Simulation summary

According to r2SCAN, neutral gallium on the sulfur site in GaIn3Te3S (Cm) (32-atom supercell, referenced to the pure elements) has a defect formation energy of 1.53 eV.
At the r²SCAN+rVV10 level, the HgCd2Te3 (100) surface (Cmc21) (t_film = 13.8 Å) shows an electron affinity of 4.03 eV.
At the PBEsol level, a neutral Se vacancy in Cd3Se2Te (I-4m2) (30-atom cell, from the pure elements) shows a defect formation energy of 2.73 eV.
At the WC level, AlAgCu2Ni (Pm) shows a net moment of 0.04 μB per atom.
According to r²SCAN+rVV10, the VNiO4 (001) surface (C2/m) (t_film = 18.0 Å) has a density of states within about 0.2 eV of the Fermi level of 0.190 states/eV per atom, a spin polarisation near the Fermi level of 96.54 % and a largest spin moment on one atom of 1.002 μB.
At the r²SCAN+SOC level, the AlInScY (110) surface (F-43m) (t_film = 12.5 Å) shows a density of states within about 0.2 eV of the Fermi level of 0.600 states/eV per atom.
At the HISS level, the (100) surface of YPt2GaGe (P4/nmm) (4.1 Å film) shows a density of states within about 0.2 eV of the Fermi level of 0.400 states/eV per atom.
According to r2SCAN, HfCoFeSi2 (I-4m2) has a density of states within about 0.4 eV of the Fermi level of 0.452 states/eV per atom.
At the PBEsol level, a gallium dopant on an aluminum site (next to 8 Al, 3 Mo and 1 W) in Al8Mo2W (C2/m) (1/24 substitution) shows a density of states within about 0.4 eV of the Fermi level of 0.203 states/eV per atom.
According to HSE06, the (010) surface of CuGeNO (Pmc21) (6.7 Å film) has an ionization potential of 6.19 eV.
At the PBEsol level, a neutral vacancy on the carbon sublattice in V3C2 (R-3c) (cell size N_atoms = 40) shows a density of states within about 0.4 eV of the Fermi level of 0.576 states/eV per atom.
At the r2SCAN level, Si substituting for Ga (site 1 of 4) in In4Ga4PSb7 (Pm) (1 in 8) shows a lattice constant a of 6.246 Å, a lattice constant b of 4.450 Å, a lattice constant c of 17.72 Å, a mean distance from the doped site to its 4 nearest neighbours of 2.643 Å and a change in volume per atom of 0.559 %.